| Compound | Symmetry | Theory | Average volume per atom [Å³/atom] |
|---|---|---|---|
| LiPS2 | P-3m1, no. 164 | MACE-MPA-0 (machine-learned potential) | 17 |